Computed values

r²SCAN+rVV10 run on O₇P₃ [Pnma], (100) facet finished: surface energy = 0.39 J/m2
r2SCAN meta-GGA run on Ba₂KNb₂O₉Ru [P3̄m1], (011̄1) facet finished: surface energy = 1.12 J/m2
r2SCAN meta-GGA run on cobalt nickel aluminum silicide Co₃NiAlSi₃ [R3], (011̄2) facet, NSP calculation finished: surface energy = 2.23 J/m2
r2SCAN meta-GGA run on BaSrAlRuO6 [F-43m], (110) surface finished: surface energy = 1.27 J/m2
r2SCAN meta-GGA run on LaRh₂Ga₂ intermetallic [P4/nmm], (001) facet finished: surface energy = 1.38 J/m2
r2SCAN meta-GGA run on Ca₃Ge₄O₁₈Sr₃Ti₂ [P1], (012) facet finished: surface energy = 1.36 J/m2
r²SCAN+rVV10 run on Bi₂Sb₂Se₃ [R3̄m], (0001) facet finished: surface energy = 0.19 J/m2
r²SCAN+rVV10 run on OPb₄Se₃ [Pm3̄m], (310) facet (remark: perhaps lowered by a distortion) finished: surface energy = 0.34 J/m2
r2SCAN meta-GGA run on GeO₄Tc [Pmn2₁], (011) facet (remark: may be polar) finished: surface energy = 1.49 J/m2
r²SCAN+rVV10 run on La2O2Se [I4/mmm], (102) surface finished: surface energy = 0.96 J/m2
r2SCAN meta-GGA run on BeAlBO4 [Pc], (001) surface finished: surface energy = 1.51 J/m2
r2SCAN meta-GGA run on Co2FeAl [Fm-3m], (110) surface finished: surface energy = 2.53 J/m2
r2SCAN meta-GGA run on magnesium hafnate [R3̄], (101̄4) facet finished: surface energy = 1.20 J/m2
r2SCAN meta-GGA run on barium calcium silicide BaCaSi [P6̄2m], (213̄1) facet finished: surface energy = 0.68 J/m2
r2SCAN meta-GGA run on ilmenite-type O₃SnTi [R3̄], (0001) facet finished: surface energy = 0.03 J/m2
r2SCAN meta-GGA run on Na₂Mg₃Pb₂ intermetallic [P4₂/mcm], (111) facet finished: surface energy = 0.42 J/m2
r2SCAN meta-GGA run on boron subphosphide [R3̄m], (101̄1) facet finished: surface energy = 2.65 J/m2
r2SCAN meta-GGA run on Ti₂CoNi intermetallic [Pm3̄m], (221) facet finished: surface energy = 2.26 J/m2
r2SCAN meta-GGA run on C₂GeHf₃ [P6₃/mmc], (101̄0) facet finished: surface energy = 1.99 J/m2
r2SCAN meta-GGA run on MgB12H9 [P-3m1], (0001) surface finished: surface energy = 0.70 J/m2
r²SCAN+rVV10 run on strontium calcium gold arsenide SrCaAu₂As₂ [P6̄2m], (112̄3) facet finished: surface energy = 0.87 J/m2
r2SCAN meta-GGA run on Sr4Y4Mn2Fe3Zr3O24 [Cc], (111) surface (remark: may be polar) finished: surface energy = 1.26 J/m2
r²SCAN+rVV10 run on MgCd2TeSe2 [I-4m2], (001) surface finished: surface energy = 0.52 J/m2
r2SCAN meta-GGA run on distrontium germanide [Fm3̄m], (111) facet finished: surface energy = 0.44 J/m2
r2SCAN meta-GGA run on FeIr₅ intermetallic [Cmmm], (130) facet finished: surface energy = 2.89 J/m2
r²SCAN+rVV10 run on silver mercury indium telluride AgHg₂InTe₄ [Pmn2₁], (210) facet finished: surface energy = 0.29 J/m2
r²SCAN+rVV10 run on rhombohedral CsGeBr3 [R3m], (10-14) surface finished: surface energy = 0.19 J/m2
r²SCAN+rVV10 run on AgAs₂P [I4̄2d], (001) facet (remark: may be polar) finished: surface energy = 0.64 J/m2
r2SCAN meta-GGA run on As₃Fe₄Si [P6₃/mmc], (101̄0) facet finished: surface energy = 0.78 J/m2
r2SCAN meta-GGA run on lanthanum tungsten oxide LaWO₃ [Pnma], (010) facet finished: surface energy = 1.40 J/m2
r2SCAN meta-GGA run on selenospinel CuRh₂Se₄, (100) facet, alternate slab termination finished: surface energy = 0.77 J/m2
r2SCAN meta-GGA run on Ti₃Sn intermetallic [Pm3̄n], (321) facet finished: surface energy = 1.82 J/m2